Crystal	System	Functional	Remark	+1/-1 trap level above the valence band edge of 4H-SiC [eV]
P on Si's site near the interface of nitrided SiO2 on the polar faces of 4H-SiC	3.3 Å into the 4H-SiC from interface 1, the Si face, (0001), of 4H-SiC against nitrided SiO2	HISS	one site in one model; the same calculation in HSE06 missed its lab check	3.48